- clean (-111) face of HfO2 in the monoclinic phase, surface O atom (bonded to 2 Hf, and to Zr of the adsorbate; 0.1 Å above the adsorbate-free surface's top heavy atom) beside intact adsorbed ZrCp(NMe2)3, coverage 0.76 per nm²: PBEsol ΔSCF on r2SCAN+rVV10 geometries (remark: its lab check passed, but had no case like this) O 1s core-level binding energy (CLBE, from the surface's pre-adsorption vacuum level, aligned to one measured peak) 534.93 eV, EB(O 1s) − EB(substrate O 1s) -0.72 eV
- α-cristobalite SiO2(101) with 4.9 single silanols per nm², O atom (in C4H10InO3; bonded to 2 O) of the adsorbed product of the step O-InEt2* + O3 → O-InEt(OOOEt)* (earlier: InEt3 binds at O-H and loses Et as C2H6), coverage 0.61 per nm²: HSE06 ΔSCF on r2SCAN+rVV10 geometries (remark: its lab check passed, but had no case like this; the product may have lower forms) O 1s core-level binding energy (CLBE, from the surface's pre-adsorption vacuum level, aligned to one measured peak) 540.41 eV, EB(O 1s) − EB(substrate O 1s) 2.46 eV
- am-Al2O3 with a surface OH concentration of 7.2 per nm², surface O atom (bonded to 3 Al, and to Hf of the adsorbate; 1.8 Å below the adsorbate-free surface's top heavy atom) beside intact adsorbed Hf(OEt)4, coverage 0.45 per nm²: PBEsol ΔSCF on r2SCAN+rVV10 geometries (remark: its lab check passed, but had no case like this; one small patch, and a learned potential made the glass; the surface is metastable, as it has a lower form; a bond of the surface opens) O 1s core-level binding energy (CLBE, from the surface's pre-adsorption vacuum level, aligned to one measured peak) 535.73 eV, EB(O 1s) − EB(substrate O 1s) -0.31 eV
- hydroxylated anatase TiO2(001), with 4.7 terminal OH per nm², surface O atom (bonded to H and 2 Ti; 1.0 Å below the adsorbate-free surface's top heavy atom) beside the adsorbed product of the step O-TiBr3* + H2O → O-TiBr2(OH)* + HBr (earlier: TiBr4 binds at O-H and loses Br as HBr), coverage 0.78 per nm²: HSE06 ΔSCF on r2SCAN+rVV10 geometries (remark: its lab check passed, but had no case like this; the real surface's full reconstruction is left out; the product may have lower forms) O 1s core-level binding energy (CLBE, from the surface's pre-adsorption vacuum level, aligned to one measured peak) 537.13 eV, EB(O 1s) − EB(substrate O 1s) 1.38 eV
- bare monoclinic ZrO2(-111), O atom (bonded to O and 2 Zr of the surface) of adsorbed atomic O, coverage 0.75 per nm²: HSE06 ΔSCF on r2SCAN+rVV10 geometries (remark: its lab check passed, but had no case like this; less sure, as electrons probably drifted into a level that the hole pulls down) O 1s core-level binding energy (CLBE, from the surface's pre-adsorption vacuum level, aligned to one measured peak) 537.70 eV, EB(O 1s) − EB(substrate O 1s) 2.52 eV